Calculated properties

bare Ir(111), reaction HfCp(NMe2)3 → Hf(C5H5)(NMe2)2* + NMe2* (HfCp(NMe2)3 = (cyclopentadienyl)tris(dimethylamido)hafnium), 1.02 nm² cell by r²SCAN+rVV10 (remark: not checked against measurements; the path is probably at a poor site) => ΔE, separated reactants → adsorbed products, annealed surface -3.69 eV
clean β-Mo2N-type tetragonal W2N(001), bis(ethylcyclopentadienyl)ruthenium adsorbed on a full inhibitor layer of (dimethylamino)trimethylsilane (bound by SiMe3(NMe2) → SiC5H14N* + ½ H2; 2.0 per nm²), 1.46 nm² cell, gas at 10 Pa by transition-state theory on optB88-vdW//r²SCAN+rVV10 (remark: not checked against measurements; its electronic state is in doubt; the slab has a lower form; with estimated vibrations) => common logarithm of the fraction of sites occupied by the intact molecule at equilibrium at 250 °C, disregarding reactions -3.1
TiN(111), with a full layer of O in the places of the next N, and H on one O in three, carrying the product of Ru(chd)(CO)3 → Ru(chd)(CO)2* + CO, reaction Ru(chd)(CO)2* + H2 → RuH(CO)2(chd·H)* (and then RuC8H10O2 leaves to the gas), 0.93 nm² cell, gas at 10 Pa by transition-state theory on rev-vdW-DF2//r²SCAN+rVV10 (remark: not checked against measurements; a higher saddle may lie on the way; an unconfirmed saddle; an upper limit; from a constrained structure, not a true saddle) => base-10 logarithm of the per-site net rate in s⁻¹ at 150 °C, assuming no competing reactions -1.6, base-10 logarithm of the per-site net rate in s⁻¹ at 250 °C, assuming no competing reactions -0.5, base-10 logarithm of the per-site net rate in s⁻¹ at 350 °C, assuming no competing reactions 0.2, base-10 logarithm of the per-site net rate in s⁻¹ at 450 °C, assuming no competing reactions 0.7
hydroxylated wurtzite ZnO(0001), with 5.6 bridging OH per nm², reaction O-[C3H9Si]* + Hf(NMe2)4 → O-Hf(NMe2)3* + [C3H9Si]NMe2 (Hf(NMe2)4 = tetrakis(dimethylamido)hafnium) at a full inhibitor layer of (dimethylamino)trimethylsilane (bound by SiMe3(NMe2) + H* → SiC3H9* + C2H7N; 2.8 per nm²), 1.44 nm² cell, gas at 10 Pa by transition-state theory on rev-vdW-DF2//r²SCAN+rVV10 (remark: not checked against measurements; a higher saddle may lie on the way; from a constrained structure, not a true saddle; the polar slab has an unscreened field; with estimated vibrations) => log10 of the rate constant from the adsorbed state in s⁻¹ at 250 °C -23.9
Cu (111), bare, reaction [C5H7O2]* + HfCp(OMe)3 → OMe* + [C5H7O2]Hf(C5H5)(OMe)2* (HfCp(OMe)3 = (cyclopentadienyl)trimethoxohafnium) at a full inhibitor layer of acetylacetone (enol) (bound by Hacac → C5H7O2* + ½ H2; 2.7 per nm²), 1.48 nm² cell by r²SCAN+rVV10 (remark: an unconfirmed saddle) => shorter of the two reacting Hf-O distances at the TS 2.11 Å, TS Hf···O distance, longer reacting contact 3.14 Å, d_TS(O–Cu), reacting atoms 1.94 Å
a-Al2O3 slab with 7.2 surface OH per nm², WF6 adsorbed on a full inhibitor layer of (dimethylamino)trimethylsilane (bound by SiMe3(NMe2) + H* → SiC3H9* + C2H7N; 2.7 per nm²), 1.11 nm² cell, gas at 10 Pa by transition-state theory on optB88-vdW//r²SCAN+rVV10 (remark: not checked against measurements; one patch of a glass that a learned potential made; the slab has a lower form; with estimated vibrations) => common logarithm of the fraction of sites occupied by the intact molecule at equilibrium at 400 °C, disregarding reactions -8.6
bare cubic TaN(100), distorted, reaction Ru(dmbd)(CO)3 → C9H9O3Ru* + H* (by C-H scission, on the surface's metal atoms; Ru(dmbd)(CO)3 = tricarbonyl(2,3-dimethylbutadiene)ruthenium), 1.54 nm² cell, gas at 10 Pa by transition-state theory on optB88-vdW//r²SCAN+rVV10 (remark: r2SCAN+rVV10 missed its lab check on sticking probabilities; a structure isn't fully relaxed; its electronic state is in doubt; other bonds change too; the ideal slab's distortion is peculiar to this cell; with estimated vibrations) => log10 of the rate constant of the reverse reaction in s⁻¹ at 250 °C 4.6, log10 of the reactive sticking coefficient at 250 °C 0.0
W (110), bare, reaction Zr(NMe2)4 → C8H23N4Zr* + H* (by C-H scission; Zr(NMe2)4 = tetrakis(dimethylamido)zirconium) at a full inhibitor layer of butanethiol (bound by BuSH → C4H9S* + ½ H2; 6.1 per nm²), less one molecule per cell,, 1.48 nm² cell, gas at 10 Pa by transition-state theory on rev-vdW-DF2//r²SCAN+rVV10 (remark: not checked against measurements; from a constrained structure, not a true saddle; the final products' energy is unknown; the reference layer relaxed to a lower form; with estimated vibrations) => base-10 logarithm of the per-site net rate in s⁻¹ at 150 °C, assuming no competing reactions -51.2, base-10 logarithm of the per-site net rate in s⁻¹ at 250 °C, assuming no competing reactions -42.8, base-10 logarithm of the per-site net rate in s⁻¹ at 350 °C, assuming no competing reactions -37.0
bare Mo(110), reaction C9H13O3Si* + H2 → SiPh(OMe)3 + H* at a full inhibitor layer of trimethoxy(phenyl)silane (bound by SiPh(OMe)3 → SiC9H13O3* + ½ H2; 1.3 per nm²), 1.54 nm² cell, gas at 10 Pa by transition-state theory on r²SCAN+rVV10 (remark: this method missed its lab check on layers' densities and losses; a barrierless path may exist; the loss may only thin the layer) => base-10 logarithm of the per-site net rate in s⁻¹ at 150 °C, assuming no competing reactions -37.4, base-10 logarithm of the per-site net rate in s⁻¹ at 250 °C, assuming no competing reactions -25.9, base-10 logarithm of the per-site net rate in s⁻¹ at 350 °C, assuming no competing reactions -18.1, base-10 logarithm of the per-site net rate in s⁻¹ at 450 °C, assuming no competing reactions -12.6
Ru (0001), bare, tris(acetylacetonato)rhodium adsorbed on a full inhibitor layer of (dimethylamino)trimethylsilane (bound by SiMe3(NMe2) → SiC5H14N* + ½ H2; 1.9 per nm²), less one molecule per cell,, 1.57 nm² cell by r²SCAN+rVV10 => nearest-neighbor distance from the molecule's O to surface Ru 2.11 Å, nearest-neighbor distance from the molecule's C to surface Ru 2.14 Å, height of the precursor Rh atom above the topmost heavy atom of the undisturbed layer -1.3 Å, Bader charge of the adsorbate -1.12 e
a-HfO2 slab with 6.7 surface OH per nm², reaction [C8H17S]* + HfCp(NMe2)3 → NMe2* + [C8H17S]Hf(C5H5)(NMe2)2 (HfCp(NMe2)3 = (cyclopentadienyl)tris(dimethylamido)hafnium) at a full inhibitor layer of 1-octanethiol (bound by OctSH + OH* → C8H17S* + H2O; 4.2 per nm²), 1.19 nm² cell, gas at 10 Pa by transition-state theory on optB88-vdW//r²SCAN+rVV10 (remark: not checked against measurements; from a constrained structure, not a true saddle; one patch of a glass that a learned potential made; with estimated vibrations) => activation energy for reaction out of the adsorbed state from the Arrhenius equation at 250 °C 4.47 eV, log10 of the rate constant from the adsorbed state in s⁻¹ at 250 °C -34.9, log10 of the reactive sticking coefficient at 250 °C -45.7
methylated amorphous SiO2 (a model of SiOCH), with 2.8 Si-CH3 and 1.4 OH per nm², reaction Ru(PhEt)(Et-chd) → Ru(PhEt)* + Et-chd (Ru(PhEt)(Et-chd) = (1-ethyl-1,4-cyclohexadiene)(ethylbenzene)ruthenium) at a full inhibitor layer of bis(dimethylamino)dimethylsilane (bound by SiMe2(NMe2)2 + H* → SiC4H12N* + C2H7N; 0.7 per nm²), 1.45 nm² cell, gas at 10 Pa by transition-state theory on optB88-vdW//r²SCAN+rVV10 (remark: not checked against measurements; a spectator ligand has slipped on or left its metal; no saddle was found; one patch of a glass that a learned potential made; the products lie above the transition state; the slab may have a lower form; with estimated vibrations) => base-10 logarithm of the per-site net rate in s⁻¹ at 150 °C, assuming no competing reactions -32.8, base-10 logarithm of the per-site net rate in s⁻¹ at 250 °C, assuming no competing reactions -25.7, base-10 logarithm of the per-site net rate in s⁻¹ at 350 °C, assuming no competing reactions -20.9
OH-terminated amorphous TiO2 (4.1 OH per nm²) carrying O-Ru(C5H5)(CO)2* formed via O-H* + RuCpEt(CO)2 → O-Ru(C5H5)(CO)2* + C2H6, reaction Ru(C5H5)(CO)2* + H2 → RuH(CO)2* + CpH, 1.46 nm² cell, gas at 10 Pa by transition-state theory on ωB97M-V//r²SCAN+rVV10 (remark: not checked against measurements; one patch of a glass that a learned potential made; with estimated vibrations) => log10 of the rate constant from the adsorbed state in s⁻¹ at 250 °C -14.7
amorphous MoO3 with 4.1 OH per nm² (a model of molybdenum's native oxide), carrying the product of O-H* + Ru(acac)2(CO)2 → O-Ru(acac)(CO)2* + Hacac, reaction Ru(acac)(CO)2* + H2 → RuH(CO)2* + Hacac, 1.46 nm² cell by r²SCAN+rVV10 (remark: not checked against measurements; a lower path may exist; one patch of a glass that a learned potential made; the precursor's own reaction is doubtful) => E_a from the adsorbed state 1.90 eV, transition-state energy referenced to the reactants at infinite separation 1.85 eV
Cl-capped silicon (100)-(2×1) surface, one Cl on each atom of the dimers, reaction MoOCl4 → MoOCl4 (which only trades Cl with the surface, and is left with no bond to it), 1.18 nm² cell, gas at 10 Pa by transition-state theory on rev-vdW-DF2//r²SCAN+rVV10 (remark: this method missed its lab check on sticking probabilities; the saddle covers only part of the step) => activation energy for reaction out of the adsorbed state from the Arrhenius equation at 250 °C 0.94 eV, log10 of the rate constant from the adsorbed state in s⁻¹ at 250 °C 2.7, log10 of the site-normalised forward rate (s⁻¹) at 250 °C, reverse step neglected -7.0
disordered RuO2/Ru(0001) with 3.8 OH nm⁻², a stand-in for ruthenium's native oxide, tetrakis(dimethylamido)hafnium adsorbed on a full inhibitor layer of acetylacetone (enol) (bound by Hacac + OH* → C5H7O2* + H2O; 2.5 per nm²), less one molecule per cell,, 1.57 nm² cell, gas at 10 Pa by transition-state theory on optB88-vdW//r²SCAN+rVV10 (remark: not checked against measurements; its electronic state is in doubt; one patch of a glass that a learned potential made; with estimated vibrations) => common logarithm of the fraction of sites occupied by the intact molecule at equilibrium at 250 °C, disregarding reactions 0.0